Computed values

| Compound | Space group | System | Method | Remark | Result |
|---|---|---|---|---|---|
| NaRbBi<sub>2</sub>Te<sub>4</sub> | C2 | - | r2SCAN+D3(BJ)-ATM | - | mean electron mass 0.40 electron masses |
| tetragonal Cu<sub>2</sub>HgI<sub>4</sub> | - | -3% uniaxial strain along [001] | GFN1-xTB (tight binding) | without LO-TO splitting | top optical phonon 180 cm⁻¹ |
| KSrBiI6 | P312 | - | PBEsol | - | shear modulus (Hill average) 3.01 GPa; Young's modulus (Hill average) 8.18 GPa; elastic constant C11 17.53 GPa; elastic constant C12 11.20 GPa; elastic constant C13 6.70 GPa |
| CsRbCaClI<sub>3</sub> | Imm2 | - | LDA | - | calculated smallest direct gap 3.919 eV |
| wurtzite CdS | P6<sub>3</sub>mc | -1% uniaxial strain along [0001] | LDA | - | energy relative to the unstrained cell 0.532 meV/atom; uniaxial stress, positive in tension -0.687 GPa |
| CsK2TeH | P4/mmm | - | r2SCAN0+SOC | - | calculated band gap 3.7 eV |
| RuAsSe | P2<sub>1</sub>/c | - | DD-RSH-CAM | - | calculated smallest direct gap 1.512 eV |
| Ta<sub>2</sub>Ti<sub>3</sub>Ge | R-3m | - | r2SCAN | - | volume 17 Å³ per atom |
| Ba<sub>3</sub>Zn<sub>3</sub>AsP<sub>2</sub>H<sub>3</sub> | R3 | - | r2SCAN+D3(BJ) | - | hole mass (harmonic mean over directions) 1.112 m_e |
| VGa | Cmcm | +1.5% biaxial strain in the (001) plane | r2SCAN | - | volume 14 Å³ per atom |
| KMg<sub>4</sub>SbBi<sub>2</sub> | P4/mmm | +2.4% uniaxial strain along [001] | r2SCAN | without LO-TO splitting | top optical phonon 267 cm⁻¹ |
| Mo<sub>2</sub>SSe<sub>2</sub>Te | P3m1 | - | LDA (VWN) | - | density of states within about 0.2 eV of the Fermi level 0.431 states/eV per atom |